First-principles data

V_O with added N near the a-Al2O3/a-InGaZnO4 interface, 0.2 Å deep in a-InGaZnO4, measured from interface 1
functional: r2SCAN
remark: one site in one model; a metastable level in HSE06; the glass itself may hold the carrier; the defect moves or rebonds away from this site; includes a wider rearrangement of the stack; its depth differs with its charge; the same calculation in HSE06 missed its lab check
thermodynamic transition level ε(+4/+3) relative to the valence band maximum of amorphous InGaZnO4: 1.10 eV

bare Co(0001), ordered monolayer of the sulfonic acid C10H5F17O3S (R-SO3H → RSO3* + ½ H2, R = 1H,1H,2H,2H-perfluorodecyl), 2.72 molecules per nm², 1 per cell
functional: rev-vdW-DF2
remark: not checked against measurements; uncertain by about 0.2 μB
change in slab spin moment due to the molecular overlayer (ferromagnetic state): 0.0 μB per molecule

3C-silicon carbide, manganese at the silicon position, 3C polytype, charge -1, spin 2, about Cs symmetry, nucleus: Si with 4 C at 1.83 to 1.89 Å, 3.11 Å from the atom with the most spin
functional: DD-PBE0 on HSE06 geometries
remark: the isotropic part lacks core polarization
isotropic ²⁹Si hyperfine parameter A_iso: -6.87 MHz
silicon-29 dipolar hyperfine coupling constant (A∥ − A_iso)/2: -0.47 MHz

Bi5 cluster adsorbed on clean TiC(100), before reaction with the surface
functional: r2SCAN+rVV10
remark: this method missed its lab check; a larger cell may hold a lower, longer shape
E(heaped or upright) − E(flat-lying): 1.16 eV

Co(iPr-amd)2 adsorbed on Co/Si-terminated CoSi(100) precovered with 5.1 Cl per nm², 1.56 nm² cell, iPr-amd: N,N'-diisopropylacetamidinate
functional: rev-vdW-DF2
remark: includes a transfer of charge that depends on the cell, and is probably overstated
longest Co–C bond in the adsorbed species: 2.36 angstrom
largest C-C bond length inside the adsorbate: 1.53 angstrom
longest Co–N bond in the adsorbed species: 1.91 angstrom
longest C–N bond in the adsorbed species: 1.46 angstrom

polar orthorhombic (Pca21) Hf0.5Zr0.5O2 with Sn on 6.25% of the cation sites, (111) film at +2% biaxial strain, one quasi-random Hf15Zr15Sn2O64 cell, uniform polarization reversal with the polar and spacer layers swapping roles
functional: r2SCAN+rVV10
average displacement of the anions with respect to the cations: 0.495 angstrom
effective charge of an anion over its travel: -1.92 e

bare amorphous Al2O3, surface O atom (bonded to 2 Al, and to Si of the adsorbate; 0.1 Å above the adsorbate-free surface's top heavy atom) beside reacted SiH2Cl2 (split into ClH2Si (on O) and Cl (on Al)), coverage 0.90 per nm²
functional: r2SCAN+rVV10
remark: one small patch, and a learned potential made the glass; other products may be lower
smallest bond length d(O–Al): 1.83 angstrom
largest bond length d(O–Al): 1.98 angstrom
O(surface)-Si(adsorbate) bond distance: 1.66 angstrom

a Si dangling bond (backed by three C) near the interface of nitrided SiO2 on the polar faces of 4H-SiC, 0.7 Å into the 4H-SiC from interface 1, the Si face, (0001), of 4H-SiC against nitrided SiO2, total charge 0, reaction: Si-H + HCl → Si-Cl + H2
functional: RPBE
remark: one path at one site in one model; not checked against measurements
forward barrier height: 0.97 eV

gas-phase dissociation Ru(NH2)(hfac)(CO)2 → Ru(NH2)(CO)2 + hfac, hfac: hexafluoroacetylacetonato
functional: ωB97M-V//ωB97X-D3(BJ)
remark: not checked against measurements
bond dissociation energy at 0 K: 3.60 eV

Re_1 on Ir(111)
functional: RPBE
remark: the same calculation in r2SCAN+rVV10 missed its lab check on barriers
lowest hopping diffusion barrier: 0.707 eV

wurtzite aluminum nitride (space group P63mc, #186), complex formed by zinc at the aluminum position and the aluminum vacancy, charge 0, spin 1, about Cs symmetry, nucleus: Al with 4 N at 1.85 to 1.90 Å, 4.66 Å from the atom with the most spin, mean of 2 alike
functional: r2SCAN on HSE06 geometries
remark: the ground state is unsure; may be spin-contaminated
quadrupole coupling constant CQ(²⁷Al): 3.13 MHz
spin density integrated over the atom's Voronoi cell: -0.001 electrons

otherwise clean Ge(001)-2×1, reaction CH3* → CH2* + H* (decomposition of an adsorbed fragment; the group's H moves to a surface Ge atom that is bonded to its site, and its C atom bonds to a surface Ge atom that is bonded to its site) at neighbouring atoms of two dimers in one row (Ge-CH3 and Ge-H), 2.56 nm² cell
functional: r2SCAN+rVV10
ΔE_ZPE of activation: -0.14 eV
ZPE contribution to the reaction energy ΔE: -0.09 eV

unsupported (101) nanosheet comprising 8 cationic layers of orthorhombic Pca21-ZrO2, top and bottom surfaces each with 1 adsorbed HF per 37 Å² cell, polar direction c
functional: one-shot HSE06 on r2SCAN+rVV10 orbitals and geometries
remark: not checked against measurements; it may have no barrier to the lower form; sensitive to the arrangement of H; only metastable; the k-mesh can miss a band edge
ionisation energy of the positively polarised face: 6.54 eV
ionization energy (IE) at the face with negative polarization charge: 8.49 eV
χ (P⁺ surface): 2.18 eV
electron affinity χ of the negatively poled surface: 4.13 eV
calculated band gap (counting any surface states): 4.36 eV

slab model of the antipolar orthorhombic Pbca HfO2 (001) surface (free-standing, 6 cation layers), orientation referred to a 10.0 Å × 5.2 Å × 5.0 Å cell, in-plane strain εxx = εyy = +1.5%, uncovered faces
functional: LDA on r2SCAN+rVV10 geometries
remark: not checked against measurements; it may have no barrier to the lower form; only metastable
surface energy γ (mean of both faces, relative to the equally strained crystal): 2.05 J m-2
energy relative to the unstrained bulk monoclinic (P21/c) phase: 645.3 meV per cation
magnitude of the vacuum-level step across the film: 0.00 eV

α-cristobalite SiO2(101) with 4.9 Q³ silanols/nm², C atom (in C9H22O4V; bonded to H, O and 2 C; one of 3 alike) of the adsorbed product of the step O-H* + VO(OiPr)3 → O-V(OH)(OiPr)3*, at a coverage of 0.61/nm²
functional: HSE06 ΔSCF on r2SCAN+rVV10 geometries
remark: its lab check passed, but had no case like this; the product may have lower forms
binding energy Eb of the carbon 1s level with respect to the vacuum level of the surface without adsorbates (calibrated to one measured line): 292.07 eV

clean Ti(0001) single-crystal surface, ordered monolayer of the phosphonic acid C8H19O3P (R-PO(OH)2 → RPO3H* + ½ H2, R = octyl), molecular coverage 4.49 nm⁻², 1 per periodic cell
functional: BEEF-vdW on rev-vdW-DF2 geometries
remark: not checked against measurements; r2SCAN+rVV10's magnetism here may be an artefact; without spin, though the layer may be magnetic
SAM formation energy per molecule vs the unfunctionalized surface and gas-phase precursor (negative if exothermic): -3.84 eV

indium zinc oxide (amorphous, 1 In per 1 Zn), O atom (neighbours In at 2.12 Å (which has 6 O), In at 2.18 Å (6 O), In at 2.27 Å (6 O), In at 2.45 Å (6 O)), quenched structure 5, no defects, broadening of 1 eV, energy axis shifted so the ZnO peak matches experiment
functional: LAK with a full core hole on r2SCAN geometries
remark: not checked against measurements; a learned potential made the glass
O K-edge XAS peak cross-section (1st of 3 peaks): 1.33 Mb
oxygen K-edge photoabsorption cross section at peak 2 of 3: 0.57 Mb
photoabsorption cross-section σ at the 3rd of 3 O K-edge peaks: 0.70 Mb

Langmuir–Hinshelwood step RhCl(PF3)2* + Al* → Rh(PF3)2* + AlCl* on the (211) surface of Rh precovered with 5.6 Al per nm², A = 1.78 nm²
functional: optB88-vdW//rev-vdW-DF2
remark: the same calculation in rev-vdW-DF2 missed its lab check on clean surfaces' barriers; the clean surface was searched harder than the layer; the clean surface's cell may differ in width; the clean surface's value is doubtful; the top lies below the separated reactants or products
change in transition-state energy from the clean surface, with both energies relative to the gas: 0.32 eV

a shorted capacitor of polar (Pca21) HfO2 (001) between Mo(110) electrodes, 8 cation planes thick, bcc Mo strained to fit the film, abrupt single-domain model, polarization counted from cubic fluorite, polarized from bottom to top, with one O moved from the film's outermost layer into the electrode at the bottom interface, one per 79 Å², neutral cell, planes counted from the interface that the polarization points away from
functional: r2SCAN+rVV10
remark: not checked against measurements
energy shift of the bands in cation layer 7 upon defect formation (EF set to zero): -0.02 eV
energy shift of the bands in cation layer 8 upon defect formation (EF set to zero): 0.00 eV

gallium zinc oxide (amorphous, 1 Ga per 5 Zn), O atom (bonded to 1 Ga and 2 Zn; 3.84 Å from the defect) at interstitial H (charge -1; as H on metal; nearest metals Zn at 1.7 Å, Zn at 1.8 Å, Zn at 2.8 Å, Zn at 3.3 Å and Zn at 3.4 Å)
functional: r2SCAN
remark: not checked against measurements; a learned potential made the glass; usually not the lowest form at this charge; without the cell's charged background, about 0.2 eV higher per unit of positive charge; with the core hole its sign may differ
initial-state O 1s core-level binding energy shift relative to the O average in the defect-free film: -0.26 eV
initial-state chemical shift of the O 1s XPS binding energy from the same atom's defect-free value: -0.06 eV

amorphous 3:1:1 indium-gallium-zinc oxide, Ga atom (bonded to 4 O; 3.63 Å from the defect) at interstitial H (charge +1; as a hydroxyl; nearest metals Zn at 2.4 Å, Zn at 2.4 Å, In at 2.7 Å, In at 2.9 Å and Ga at 3.0 Å)
functional: r2SCAN
remark: such values missed their lab check; a learned potential made the glass
⁷¹Ga quadrupolar coupling constant C_Q: 18.8 MHz
quadrupole asymmetry parameter η: 0.49

gallium zinc oxide (amorphous, 1 Ga per 2 Zn), O atom (neighbours Zn at 1.97 Å (which has 4 O), Zn at 1.97 Å (4 O), Zn at 1.98 Å (4 O), Zn at 2.25 Å (4 O); 2.31 Å from the defect) at an O vacancy (charge 0; the missing O was bonded to 4 Zn; nearest metals Zn at 1.7 Å, Zn at 1.8 Å, Zn at 2.0 Å, Zn at 3.1 Å and Zn at 3.3 Å)
functional: LAK on r2SCAN geometries
remark: such values missed their lab check; a learned potential made the glass
¹⁷O C_Q: 2.41 MHz
quadrupole asymmetry parameter η: 0.38

the reaction CH3CHCHC* → CH3CCHC* + H* on Al/Ru-terminated RuAl(110)
functional: RPBE//rev-vdW-DF2
remark: not checked against measurements
ΔEr (each adsorbed species calculated separately): 0.20 eV

vacancy-compensated Gd-doped Pca2₁ HfO2, Gd on 12.5% of cation sites and vacancies on 3.12% of O sites, (111)-oriented film at 0% biaxial strain, single Hf28Gd4O62 special quasirandom structure, lowest unconstrained polarization-switching path found for 32 formula units
functional: HSE06 on r2SCAN+rVV10 geometries
remark: 4f levels left out
calculated band gap (at the transition state): 5.58 eV